First-principles data

| Compound | Space group | Case | Method | Remark | Result |
|---|---|---|---|---|---|
| Zr2TiSe6 | #12 | lanthanum atom occupying a zirconium lattice site, 1 in 6 | rev-vdW-DF2 | - | density of states within about 0.4 eV of the Fermi level 0.258 states/eV per atom |
| TaP | P-6m2 | Te substituting for P, under -1.2% of biaxial strain in the (0001) plane, 12.5% Te | GGA-PBEsol | - | density of states within about 0.4 eV of the Fermi level 0.224 states/eV per atom |
| SrRuO3 | #74 | potassium atom occupying a strontium lattice site, 1 in 6 | GGA-PBEsol | - | density of states within about 0.4 eV of the Fermi level 0.554 states/eV per atom; spin polarisation near the Fermi level -4.53 %; net spin moment of the cell 10.37 μB; largest spin moment on one atom 0.926 μB |
| MoCrC2 | #164 | neutral chromium vacancy, 36-atom cell | GGA-PBEsol | - | density of states within about 0.4 eV of the Fermi level 0.525 states/eV per atom |
| CSi3 | #156 | phosphorus atom occupying a carbon lattice site (site 1 of 2), 1 in 8 | r²SCAN | - | density of states within about 0.4 eV of the Fermi level 0.149 states/eV per atom |
| HfPtSe2Te2 | #156 | bismuth atom occupying a tellurium lattice site (next to 3 Pt), 1 in 8 | optB88-vdW | - | density of states within about 0.4 eV of the Fermi level 0.319 states/eV per atom |
| SbTe2 | #164 | neutral antimony antisite on the tellurium site, 27-atom cell | r²SCAN+D3(BJ) | - | density of states within about 0.4 eV of the Fermi level 0.509 states/eV per atom |
| KCu4S3 | P4/mmm | neutral Cu vacancy, 32-atom cell | vdW-DF2 | doubtful | density of states within about 0.4 eV of the Fermi level 0.474 states/eV per atom |